According to r²SCAN+rVV10, SiHCl3 on the bare AlN(10-10) surface (molecular adsorption, coverage 1.08 nm⁻²) (remark: not checked against measurements; partly dissociated, with a bond stretched by over 18%; at best metastable, as a reacted form is lower in r2SCAN+rVV10) has an adsorption energy E_ads (negative = exothermic) of -3.03 eV.

At the RPBE//rev-vdW-DF2 level, PF3-precovered (1.8 nm⁻²), Si-terminated CoSi2(111) with adsorbed SiHCl3 (simulation cell of 1.12 nm² in the surface plane) (remark: the same calculation in rev-vdW-DF2 missed its lab check on clean surfaces) shows an E_ads (negative if bound) of 0.23 eV and an adsorption energy penalty vs. the clean surface (positive = weaker binding) of 0.01 eV.

At the RPBE//rev-vdW-DF2 level, Co(acac)3 adsorbed on Co/Si-terminated CoSi(100) precovered with 3.8 I per nm² (1.56 nm² cell, acac: acetylacetonate) (remark: the same calculation in rev-vdW-DF2 missed its lab check on clean surfaces; the search may have missed a lower arrangement of the layer) shows an E_ads (negative if bound) of 2.51 eV and an adsorption energy penalty vs. the clean surface (positive = weaker binding) of 1.71 eV.

At the ωB97M-V//r²SCAN+rVV10 level, pyridine adsorbed on amorphous Si3N4 with 4.3 F and 4.3 NH per nm² (molecular adsorption, coverage 0.86 nm⁻²) (remark: not checked against measurements; one small patch, and a learned potential made the glass; the surface is metastable, as it has a lower form) shows an adsorption energy E_ads (negative = exothermic) of -1.00 eV.

At the optB88-vdW//rev-vdW-DF2 level, SiH2I2/NbSi2(10-12) (Si-terminated, Si precoverage 13.7 nm⁻²) (simulation cell of 1.53 nm² in the surface plane) (remark: the same calculation in rev-vdW-DF2 missed its lab check on clean surfaces; the layer has a lower arrangement that the search missed) shows an E_ads (negative if bound) of -0.77 eV.

According to HSE06-D3//r²SCAN+rVV10, ZnEt2 adsorbed on fluorinated MgO(111), with 13.1 bridging F per nm² (coverage 1.09 per nm², intact) (remark: not checked against measurements) has an adsorption energy E_ads (negative = exothermic) of -0.62 eV.

According to optB88-vdW//rev-vdW-DF2, Ru(CO)4 adsorbed on Ru/Si-terminated CsCl-type RuSi(110) precovered with 16.5 Ru per nm² (simulation cell of 0.97 nm² in the surface plane) (remark: the same calculation in rev-vdW-DF2 missed its lab check on clean surfaces; the program warned about an electronic state; an adsorbed state may be short-lived; it may split as it lands) has an E_ads (negative if bound) of -5.07 eV.

At the rev-vdW-DF2 level, MoO2Cl on Si-terminated Mo3Si(110) with 8.9 O atoms per nm² preadsorbed (simulation cell of 1.35 nm² in the surface plane) (remark: this method missed its lab check on clean surfaces; the surface itself rearranges; the layer rearranges into a higher form than its reference, and a lower one may exist; the layer has a lower arrangement that the search missed) shows an E_ads (negative if bound) of -4.23 eV and an adsorption energy penalty vs. the clean surface (positive = weaker binding) of 0.08 eV.

At the rev-vdW-DF2//r²SCAN+rVV10 level, SiMe3(NHSiMe3) adsorbed on Si0.5Ge0.5(100), with OH on each dimer's Si and H on its Ge, on alternate sides of the row (molecular adsorption, coverage 0.82 nm⁻²) (remark: not checked against measurements; one random arrangement of the alloy) shows an adsorption energy E_ads (negative = exothermic) of -0.79 eV.

At the HSE06-D3//r²SCAN+rVV10 level, CH3COOH/GaSb(110) (clean surface) (molecular adsorption, coverage 0.63 nm⁻²) (remark: the same calculation in r2SCAN+rVV10 missed its lab check) shows an adsorption energy E_ads (negative = exothermic) of -0.99 eV.

According to ωB97M-V//r²SCAN+rVV10, PH3 adsorbed on hydroxylated monoclinic ZrO2(-111), with 2.3 terminal OH, 2.3 bridging OH and 2.3 H2O per nm² (coverage 0.75 per nm², intact) (remark: not checked against measurements) has an adsorption energy E_ads (negative = exothermic) of -0.64 eV.

According to RPBE//rev-vdW-DF2, CH3NCCH2 adsorbed on Al/Cu-terminated η2-CuAl(001) (axes b < c < a) (remark: the same calculation in rev-vdW-DF2 missed its lab check) has an E_ads (negative if bound) of -1.81 eV and a ΔE_form with CH4, NH3 and H2 gases as the energy reference of 3.56 eV.

At the optB88-vdW//rev-vdW-DF2 level, Ir(CH2CHCH2)3 adsorbed on Ir(211) precovered with 7.7 O per nm² (1.82 nm² cell) (remark: the same calculation in rev-vdW-DF2 missed its lab check on clean surfaces) shows an E_ads (negative if bound) of -2.37 eV.

At the RPBE//rev-vdW-DF2 level, AlF3 on Al-terminated Al3Ta(110) with 8.6 C atoms per nm² preadsorbed (simulation cell of 1.4 nm² in the surface plane) (remark: the same calculation in rev-vdW-DF2 missed its lab check on clean surfaces; the surface itself rearranges; the layer rearranges into a lower form than its reference; the layer has a lower arrangement that the search missed; may include a further rebuilding of the surface) shows an E_ads (negative if bound) of -2.28 eV.

At the ωB97M-V//r²SCAN+rVV10 level, PH3/Si(100)-(2×1)-Br (one Br bonded to each dimer atom) (molecular adsorption, coverage 0.85 nm⁻²) (remark: not checked against measurements) shows an adsorption energy E_ads (negative = exothermic) of -0.19 eV.

At the optB88-vdW//rev-vdW-DF2 level, SiH3N(CH3)2 adsorbed on Si-terminated PtSi(011) (axes b < a < c) precovered with 3.8 N(CH3)2 per nm² (simulation cell of 1.58 nm² in the surface plane) (remark: the same calculation in rev-vdW-DF2 missed its lab check on clean surfaces) shows an E_ads (negative if bound) of -0.50 eV and an adsorption energy penalty vs. the clean surface (positive = weaker binding) of 0.93 eV.

At the optB88-vdW//rev-vdW-DF2 level, RhCl(CO)2 adsorbed on Si-terminated MnP-type RhSi(011) (axes b < a < c) precovered with 12.6 H per nm² (1.58 nm² cell) (remark: the same calculation in rev-vdW-DF2 missed its lab check on clean surfaces; the layer rearranges into a higher form than its reference, and a lower one may exist; it may split as it lands) shows an E_ads (negative if bound) of -2.28 eV and an adsorption energy penalty vs. the clean surface (positive = weaker binding) of 1.17 eV.

At the rev-vdW-DF2 level, MoBr4/CH3-covered tetragonal MoSi2(112) (Si-terminated, 6.5 CH3/nm²) (simulation cell of 1.24 nm² in the surface plane) (remark: this method missed its lab check on clean surfaces; the surface itself rearranges; the layer rearranges into a higher form than its reference, and a lower one may exist; an adsorbed state may be short-lived; the layer has a lower arrangement that the search missed; may include a further rebuilding of the surface) shows an E_ads (negative if bound) of -0.12 eV.

According to RPBE//rev-vdW-DF2, Ru(cymene)(chd) adsorbed on Ru(0001) precovered with 5.0 O per nm² (1.59 nm² cell, chd: 1,3-cyclohexadiene, cymene: p-cymene) (remark: the same calculation in rev-vdW-DF2 missed its lab check on clean surfaces) has an E_ads (negative if bound) of 0.54 eV and an adsorption energy penalty vs. the clean surface (positive = weaker binding) of -0.50 eV.

At the r²SCAN+rVV10 level, acetylacetone (enol) adsorbed on fluorinated anatase TiO2(001), with 4.7 terminal F per nm² (molecular adsorption, coverage 0.78 nm⁻²) (remark: not checked against measurements; the real surface's reconstruction is left out) shows an adsorption energy E_ads (negative = exothermic) of -1.37 eV.

According to RPBE-D3//r²SCAN+rVV10, CoCp(CO)2 adsorbed on a free monolayer of WS2 (coverage 0.72 per nm², intact) (remark: not checked against measurements) has an adsorption energy E_ads (negative = exothermic) of -0.58 eV.

According to optB88-vdW//rev-vdW-DF2, Al(CH3)3* on Mo(110) with C5H5 preadsorbed at 2.3 nm⁻² (simulation cell of 1.75 nm² in the surface plane) (remark: the same calculation in rev-vdW-DF2 missed its lab check on clean surfaces; an adsorbed state may be short-lived; it may split as it lands) has an E_ads (negative if bound) of -1.62 eV.

According to rev-vdW-DF2, SiH2I2 adsorbed on silicon-terminated C54-TiSi2(111) after deposition of 8.8 at./nm² of silicon (simulation cell of 1.36 nm² in the surface plane) (remark: this method missed its lab check on clean surfaces) has an E_ads (negative if bound) of -0.55 eV.

According to r²SCAN+rVV10//rev-vdW-DF2, Si2Cl6 adsorbed on Si-terminated IrSi(011) (axes b < a < c) precovered with 10.2 P per nm² (1.57 nm² cell) (remark: the same calculation in rev-vdW-DF2 missed its lab check on clean surfaces) has an E_ads (negative if bound) of -0.61 eV and an adsorption energy penalty vs. the clean surface (positive = weaker binding) of 0.05 eV.

At the ωB97M-V//r²SCAN+rVV10 level, EtSH adsorbed on fluorinated hexagonal La2O3(0001), with 15.0 F per nm² (molecular adsorption, coverage 0.83 nm⁻²) (remark: not checked against measurements; one of several forms of this termination; the surface is metastable, as it has a lower form) shows an adsorption energy E_ads (negative = exothermic) of -0.71 eV.

At the RPBE-D3//r²SCAN+rVV10 level, SiMe3(NMe2) adsorbed on amorphous Ta2O5 with 4.7 OH per nm² (molecular adsorption, coverage 0.79 nm⁻²) (remark: not checked against measurements; one small patch, and a learned potential made the glass; the surface is metastable, as it has a lower form; at best metastable, as a reacted form is lower in r2SCAN+rVV10) shows an adsorption energy E_ads (negative = exothermic) of -1.26 eV.

According to vdW-DF2, pyridine adsorbed on bare WC(0001), ending in W (molecular adsorption, coverage 1.14 nm⁻²) (remark: the same calculation in r2SCAN+rVV10 missed its lab check) has an adsorption energy E_ads (negative = exothermic) of -1.10 eV.

According to r²SCAN+rVV10//rev-vdW-DF2, adsorbed CH3 on RhAl(110) (mixed Al/Rh termination, PF3 precoverage 3.0 nm⁻²) (simulation cell of 1.01 nm² in the surface plane) (remark: the same calculation in rev-vdW-DF2 missed its lab check on clean surfaces) has an E_ads (negative if bound) of -1.87 eV and an adsorption energy penalty vs. the clean surface (positive = weaker binding) of 0.03 eV.

At the RPBE//rev-vdW-DF2 level, AlClF2/D0_23-ZrAl3(110) (Al-terminated) (remark: the same calculation in rev-vdW-DF2 missed its lab check) shows an E_ads (negative if bound) of -1.68 eV and a formation energy relative to Al(s), HCl(g), HF(g) and H2(g) of -4.99 eV.

According to RPBE//rev-vdW-DF2, cyclo[CH(SiI3)CHCHCHCH] adsorbed on Si-terminated Mo5Si3(110) (remark: the same calculation in rev-vdW-DF2 missed its lab check; some starts fell apart, so it may be short-lived) has an E_ads (negative if bound) of -0.23 eV and a formation energy (gas-phase reference states: HI, SiH4, CH4, H2) of 4.64 eV.

According to rev-vdW-DF2//r²SCAN+rVV10, OH adsorbate on Si–H-functionalized α-cristobalite SiO2(101) (Si–H: 4.9 nm⁻²) (molecular adsorption, coverage 0.61 nm⁻²) (remark: not checked against measurements; at best metastable, as a reacted form is lower in r2SCAN+rVV10) has an adsorption energy E_ads (negative = exothermic) of -0.14 eV.

At the rev-vdW-DF2 level, BF3 adsorbed on the bare (0001) facet of Ti (molecular adsorption, coverage 0.84 nm⁻²) (remark: the same calculation in r2SCAN+rVV10 missed its lab check; the program warned about an electronic state; at best metastable, as a reacted form is lower in r2SCAN+rVV10) shows an adsorption energy E_ads (negative = exothermic) of -1.39 eV.